one Cs atom on suspended graphene with a hexa-vacancy comprising one hexagonal ring by HSE06+rVV10 on r2SCAN+rVV10 geometries (remark: not checked against measurements; leaving the opening costs more) => trans-sheet penetration energy barrier measured from the as-landed position 0.44 eV
free-standing defect-free H-phase MoS2 monolayer with one Na adatom, at 4% biaxial tensile strain by HSE06+rVV10 on r2SCAN+rVV10 geometries (remark: not checked against measurements) => trans-sheet penetration energy barrier measured from the as-landed position 5.15 eV
single Mn adatom on free-standing monolayer h-BN with an H-terminated six-atom ring vacancy (6 rim atoms, one H each) by rev-vdW-DF2 on r2SCAN+rVV10 geometries (remark: not checked against measurements) => trans-sheet penetration energy barrier measured from the as-landed position 1.23 eV
one Cr atom on free-standing pristine monolayer 1T-HfS2 by HSE06+rVV10 on r2SCAN+rVV10 geometries (remark: not checked against measurements; may not be converged; assumes that the spin changes freely) => trans-sheet penetration energy barrier measured from the as-landed position 3.66 eV
lone Pd atom on a substrate-free pristine 1H-WSe2 single layer by r2SCAN+rVV10 (remark: not checked against measurements) => trans-sheet penetration energy barrier measured from the as-landed position 3.80 eV
single Y adatom on freestanding graphene with a divacancy passivated by 4 H atoms, one per edge atom by r2SCAN+rVV10 (remark: not checked against measurements) => trans-sheet penetration energy barrier measured from the as-landed position 1.84 eV, activation energy for penetration of the sheet from its lowest-energy site 2.13 eV
isolated Au atom on suspended single-layer h-BN with a V_B defect whose 3 nearest-neighbour atoms are replaced by O by HSE06+rVV10 on r2SCAN+rVV10 geometries (remark: not checked against measurements) => trans-sheet penetration energy barrier measured from the as-landed position 3.49 eV
single K atom on freestanding 1H-WS2 monolayer with two adjacent S column vacancies (four S atoms missing) by rev-vdW-DF2 on r2SCAN+rVV10 geometries (remark: not checked against measurements) => trans-sheet penetration energy barrier measured from the as-landed position 5.68 eV